| formula | space group | system | method | remark | result |
|---|---|---|---|---|---|
| TiAg2BeS4 | I-42m | uniaxial ε_[100] = -3%, ε⊥ = 0 | PET-OMat-S (machine-learned potential) | without LO-TO splitting | top zone-centre optical mode 492 cm-1 |
| Sr<sub>4</sub>BaS<sub>5</sub> | I4/mmm | - | mBEEF | - | directionally averaged hole effective mass (harmonic mean) 0.652 m_0 |
| In<sub>2</sub>SbTe | P4/mmm | - | HSE | - | average DOS within approximately ±0.2 eV of the Fermi level 0.276 states/eV per atom; avg. Fermi velocity v<sub>F</sub> 11.28 10⁵ m/s |
| Cd<sub>3</sub>HgZn<sub>2</sub>Te<sub>6</sub> | Cm | +3% biaxial strain in the (100) plane, other dimensions held | PET-MAD-S 1.6 (machine-learned potential) | without LO-TO splitting | top zone-centre optical mode 162 cm-1 |